{"compound": "Zn2Be5Se2I10", "space_group": "P1", "method": "r2SCAN", "E_f [eV per atom]": -0.69}
{"compound": "Co9P", "space_group": "C2/m", "method": "r2SCAN", "saturation magnetic polarisation Js [T]": 1.60, "E(lowest non-FM order) − E(FM) [meV per magnetic atom]": 16.9}
{"compound": "SrCaFe2O5", "space_group": "Pmc21", "method": "r2SCAN", "calculated lowest direct bandgap [eV]": 1.36}
{"compound": "Mo2MnSi2", "space_group": "P4/mbm", "method": "r2SCAN", "largest local moment [Bohr magnetons]": 3.66, "saturation magnetic polarisation Js [T]": 0.00, "abs((N_↑ − N_↓)/(N_↑ + N_↓)) at EF [%]": 0.0, "E(lowest non-FM order) − E(FM) [meV per magnetic atom]": -263.1}
{"compound": "Mn7O6Cl2", "space_group": "P2", "method": "r2SCAN+U", "magnetic moment per atom [μB/atom]": 0.33}
{"compound": "BaPtSbF", "space_group": "P4/nmm", "method": "r2SCAN", "magnetic moment per atom [μB/atom]": 0.00}
{"compound": "Cs4FeTe2I2", "space_group": "Immm", "method": "r2SCAN+rVV10", "mass per unit volume [g/cm3]": 4.48, "decomposition energy (negative if stable) [meV per atom]": 46, "E_coh per atom [eV per atom]": 3.02}
{"compound": "YCoNi4Si3", "space_group": "Cmcm", "method": "r2SCAN", "magnetic moment per atom [μB/atom]": 0.00}